Simulation summary

compound, case, functional, remark, result
clean TiN(100) surface, "N atom (bonded to 3 C; one of 2 alike) of intact adsorbed 1,3-dimethylimidazol-2-ylidene, areal coverage of 0.86 per square nanometer", PBEsol ΔSCF on r²SCAN+rVV10 geometries, "its lab check passed, but had no case like this; the hole is probably overscreened in this small cell", "core-level N 1s binding energy (from the Fermi level, calibrated to one measured line) 401.69 eV; core-level N 1s binding-energy shift (relative to the substrate's own line) 4.26 eV"
bare W(110), "N atom (in C6H18HfN3; bonded to 2 C and Hf) of the adsorbed product of the step Hf(NMe2)4 → Hf(NMe2)3* + NMe2*, coverage 0.88 per nm²", r²SCAN ΔSCF on r²SCAN+rVV10 geometries, "its lab check passed, but had no case like this; the product may have lower forms; the hole is probably overscreened in this small cell; a charge-transfer final state, so the main line may lie higher", "core-level N 1s binding energy (from the Fermi level, calibrated to one measured line) 398.12 eV"
α-cristobalite SiO2(101) with 4.9 single silanols per nm², "N atom (in C9H17HfN2O3; bonded to 2 C and Hf; accepting an H bond from O; one of 2 alike) of the adsorbed product of the step O-Hf(C5H5)(NMe2)2* + O3 → O-Hf(C5H5)(NMe2)(NMeCH2-OOOH)* (earlier: HfCp(NMe2)3 binds at O-H and loses NMe2 as HNMe2), coverage 0.61 per nm²", HSE06 ΔSCF on r²SCAN+rVV10 geometries, "its lab check passed, but had no case like this; the product may have lower forms", "core-level N 1s binding energy (from the vacuum level of the adsorbate-free surface, calibrated to one measured line) 403.72 eV"
bare Ru(0001), "N atom (in H3N2; bonded to 2 H and N, and to Ru of the surface) of the adsorbed product of the step N2H4 → NHNH2* + H* (N2H4 dissociates at a bond to H), coverage 0.99 per nm²", PBEsol ΔSCF on r²SCAN+rVV10 geometries, the product may have lower forms, "core-level N 1s binding energy (from the Fermi level, calibrated to one measured line) 400.51 eV"
gaseous tris(dimethylamido)bismuth (Bi(NMe2)3), "N atom (bonded to 2 C and Bi; one of 3 alike), isolated gas-phase molecule", r²SCAN ΔSCF on r²SCAN+rVV10 geometries, "its lab check passed, but lacked some of these elements", "core-level N 1s binding energy (from the vacuum level, calibrated to one measured line) 403.01 eV; core-level N 1s binding-energy shift (relative to N bonded to 3 H in gaseous NH3) -2.51 eV; initial-state part of the N 1s shift (relative to N bonded to 3 H in gaseous NH3) -0.03 eV; final-state (screening) part of the N 1s shift (relative to N bonded to 3 H in gaseous NH3) -2.48 eV"
hydroxylated (-111) face of monoclinic-phase HfO2 bearing 2.3 terminal and 2.3 bridging OH groups per square nanometer, "N atom (bonded to N and C; accepting an H bond from O) of intact adsorbed benzotriazole, areal coverage of 0.76 per square nanometer", PBEsol ΔSCF on r²SCAN+rVV10 geometries, "its lab check passed, but had no case like this", "core-level N 1s binding energy (from the vacuum level of the adsorbate-free surface, calibrated to one measured line) 404.95 eV"
HfO2-covered GaN(0001), mean line of the regular N atoms inside the GaN in a stack, HSE06 ΔSCF, one small model of the interface, "core-level N 1s binding energy (from the valence band maximum of GaN, calibrated to one measured line) 395.26 eV"
β-Si3N4(0001) with 6.0 NH2 and 6.0 NH per nm², "N atom (in H6HfN3; bonded to 2 H and Hf; accepting an H bond from N; one of 3 alike) of the adsorbed product of the step N-HfCl(NH2)2* + NH3 → N-Hf(NH2)3* + HCl (earlier: HfCl4 binds at N-H and loses Cl as HCl, then NH3 replaces the grafted group's Cl with NH2, releasing HCl (twice)), coverage 0.67 per nm²", r²SCAN ΔSCF on r²SCAN+rVV10 geometries, "its lab check passed, but had no case like this; the product may have lower forms", "core-level N 1s binding energy (from the vacuum level of the adsorbate-free surface, calibrated to one measured line) 401.16 eV; core-level N 1s binding-energy shift (relative to the substrate's own line) 0.74 eV; initial-state part of the N 1s shift (relative to the substrate's own line) -0.04 eV; final-state (screening) part of the N 1s shift (relative to the substrate's own line) 0.78 eV"
amorphous Al2O3 with 7.2 OH groups/nm², "N atom (bonded to H and 2 C, and to Al of the surface) of intact adsorbed HNMe2, areal coverage of 0.90 per square nanometer", PBEsol ΔSCF on r²SCAN+rVV10 geometries, "one small patch, and a learned potential made the glass; the surface is metastable, as it has a lower form", "core-level N 1s binding energy (from the vacuum level of the adsorbate-free surface, calibrated to one measured line) 405.92 eV"
amorphous InGaZnO4 with 6.9 OH groups/nm², "N atom (in C6H18N3Si; bonded to 2 C and Si; accepting an H bond from O; one of 3 alike) of reacted SiH(NMe2)3 (split into C6H18N3Si (on O) and H (on Ga)), areal coverage of 0.86 per square nanometer", r²SCAN ΔSCF on r²SCAN+rVV10 geometries, "its lab check passed, but had no case like this; one small patch, and a learned potential made the glass; the surface is metastable, as it has a lower form; other products may be lower", "core-level N 1s binding energy (from the vacuum level of the adsorbate-free surface, calibrated to one measured line) 403.53 eV"
hydroxylated anatase TiO2(001) slab with 4.7 terminally bound OH per nm² of surface, "N atom (in C11H24HfN3; bonded to 2 C and Hf; N-C 1.45 Å, N-Hf 2.08 Å) of reacted HfCp(NMe2)3 (turned into C11H24HfN3 (with H from the slab, on O)), areal coverage of 0.78 per square nanometer", r²SCAN ΔSCF on r²SCAN+rVV10 geometries, "its lab check passed, but had no case like this; the real surface's full reconstruction is left out; other products may be lower", "core-level N 1s binding energy (from the vacuum level of the adsorbate-free surface, calibrated to one measured line) 402.52 eV"
amorphous HfO2 film with TiN(001) top and bottom electrodes and 5.2 × 10¹⁴ cm⁻² of extra oxygen, N atom (bonded to 5 Ti at 2.06 to 2.10 Å; 3.0 Å from the defect's centre; 4.3 Å into the electrode from the electrode's outer plane) at an N vacancy (4.3 Å into the electrode from the electrode's outer plane) in a stack, r²SCAN ΔSCF, "atoms' shifts narrowly missed their lab check; one small model of the interface; the stack has a lower, rebuilt form; includes a wider rearrangement of the stack", "core-level N 1s binding energy (from the Fermi level, calibrated to one measured line) 396.65 eV; core-level N 1s binding-energy shift (relative to the mean line inside the electrode without the defect) -0.64 eV"
"Ir(111)-(2×2)-O (θ = 1/4, fcc sites)", "N atom (in C4H12NSi; bonded to 2 C and Si, and to Ir of the surface) of reacted SiMe3(NMe2) (split into C4H12NSi (on Ir and O) and CH3 (on O)), areal coverage of 0.98 per square nanometer", RPBE ΔSCF on r²SCAN+rVV10 geometries, "its lab check passed, but had no case like this; other products may be lower", "core-level N 1s binding energy (from the Fermi level, calibrated to one measured line) 399.32 eV"
amorphous Al2O3 capacitor with TaN(001) electrodes, N atom (bonded to 1 Al at 1.76 Å and 4 Ta at 2.13 to 2.33 Å; 0.7 Å outside the electrode's outer plane) in a stack, PBEsol ΔSCF on r²SCAN geometries, "atoms' shifts narrowly missed their lab check; one small model of the interface; the stack has a lower, rebuilt form", "core-level N 1s binding energy (from the Fermi level, calibrated to one measured line) 397.92 eV; core-level N 1s binding-energy shift (relative to the mean line inside the electrode) -0.34 eV; initial-state part of the N 1s shift (relative to the mean line inside the electrode) -0.61 eV; final-state (screening) part of the N 1s shift (relative to the mean line inside the electrode) 0.27 eV"
"bare CoSi2(111), ending in a Si-Co-Si trilayer", "N atom (bonded to 3 Si, and to Si of the surface) of intact adsorbed trisilylamine, coverage 0.91 per nm²", r²SCAN ΔSCF on r²SCAN+rVV10 geometries, "its lab check passed, but had no case like this; at best metastable, as a reacted form is lower", "core-level N 1s binding energy (from the Fermi level, calibrated to one measured line) 398.65 eV"
bare Cu(111), "N atom (bonded to 2 N, and to Cu of the surface) of intact adsorbed benzotriazole, coverage 1.14 per nm²", r²SCAN ΔSCF on r²SCAN+rVV10 geometries, "its lab check passed, but had no case like this", "core-level N 1s binding energy (from the Fermi level, calibrated to one measured line) 400.03 eV"
bare NiAl(110), "N atom (bonded to 3 C, and to Al of the surface) of intact adsorbed NMe3, coverage 1.08 per nm²", RPBE ΔSCF on r²SCAN+rVV10 geometries, "its lab check passed, but had no case like this; the hole is probably overscreened in this small cell", "core-level N 1s binding energy (from the Fermi level, calibrated to one measured line) 400.48 eV"
"bare, unpassivated (001) surface of the C54 polymorph of TiSi2", "N atom (bonded to 2 Si and 2 Ti of the surface) of adsorbed atomic N, areal coverage of 0.64 per square nanometer", r²SCAN ΔSCF on r²SCAN+rVV10 geometries, "its lab check passed, but had no case like this; the thin slab distorts; the surface is metastable, as it has a lower form", "core-level N 1s binding energy (from the Fermi level, calibrated to one measured line) 396.73 eV"
"(0001)-oriented wurtzite-phase ZnO, surface-hydroxylated to 5.6 bridging OH groups/nm²", "N atom (in C6H18HfN3; bonded to 2 C and Hf) of the adsorbed product of the step O-H* + Hf(NMe2)4 → O-Hf(NMe2)3* + HNMe2, areal coverage of 0.92 per square nanometer", PBEsol ΔSCF on r²SCAN+rVV10 geometries, "its lab check passed, but had no case like this; the slab has an unscreened polarization field; the slab's own field lowers the top's lines by roughly 0.2 eV against the substrate's; the product may have lower forms", "core-level N 1s binding energy (from the vacuum level of the adsorbate-free surface, calibrated to one measured line) 401.33 eV"
pristine Rh(111), "N atom (in C2H6N; bonded to 2 C, and to 2 Rh of the surface) of the adsorbed product of the step Hf(NMe2)4 → Hf(NMe2)3* + NMe2*, areal coverage of 1.01 per square nanometer", r²SCAN ΔSCF on r²SCAN+rVV10 geometries, "its lab check passed, but had no case like this; the product may have lower forms", "core-level N 1s binding energy (from the Fermi level, calibrated to one measured line) 398.43 eV"
hydrogen-passivated Si(100)-2×1 surface with a single H on every dimer atom, "N atom (in C12H30HfN3; bonded to 2 C and Hf; one of 3 alike) of the adsorbed product of the step Si-H* + Hf(NEt2)4 → Si-Hf(NEt2)3* + HNEt2, areal coverage of 0.85 per square nanometer", HSE06 ΔSCF on r²SCAN+rVV10 geometries, "its lab check passed, but had no case like this; the product may have lower forms", "core-level N 1s binding energy (from the vacuum level of the adsorbate-free surface, calibrated to one measured line) 402.64 eV"
clean GaN(10-10) surface, "N atom (in C4H12NSi; bonded to 2 C and Si, and to Ga of the surface) of reacted SiMe3(NMe2) (split into C4H12NSi (on Ga and N) and CH3 (on Ga)), areal coverage of 1.01 per square nanometer", PBEsol ΔSCF on r²SCAN+rVV10 geometries, "its lab check passed, but had no case like this; other products may be lower", "core-level N 1s binding energy (from the vacuum level of the adsorbate-free surface, calibrated to one measured line) 404.97 eV; core-level N 1s binding-energy shift (relative to the substrate's own line) 2.89 eV"
clean MgO(100) surface, "N atom (bonded to 2 C and Ti, and to Mg of the surface; N-C 1.46 Å, N-Ti 2.05 Å, N-surface Mg 2.32 Å; one of 2 alike) of intact adsorbed Ti(NMe2)4, areal coverage of 0.71 per square nanometer", PBEsol ΔSCF on r²SCAN+rVV10 geometries, "its lab check passed, but had no case like this", "core-level N 1s binding energy (from the vacuum level of the adsorbate-free surface, calibrated to one measured line) 402.52 eV"
amorphous HfO2 and amorphous SiO2 between TiN(001) electrodes with 1.7 more O per nm², N atom (bonded to 5 Ti at 2.08 to 2.14 Å; in the electrode's outer plane against the amorphous SiO2) in a stack, LAK ΔSCF on r²SCAN geometries, atoms' shifts narrowly missed their lab check; one small model of the interface, "core-level N 1s binding energy (from the Fermi level, calibrated to one measured line) 396.49 eV; core-level N 1s binding-energy shift (relative to the mean line inside the electrode) -0.63 eV"